RbVF₄ (P4/mbm)
functional: r2SCAN
formation energy: -3.26 eV per atom

Si₆C₈N₃F₁₅ (P3)
functional: r2SCAN+rVV10
crystallographic density Dx: 2.49 g/cm³
decomposition energy (negative if stable): 29 meV per atom
energy of cohesion: 5.88 eV per atom

SrFeO₃ (R3̄m)
functional: r2SCAN
formation energy: -2.25 eV per atom

Sr₂VO₃Cl (P4/nmm)
functional: r2SCAN+rVV10
magnetic moment: 0.00 Bohr magnetons per atom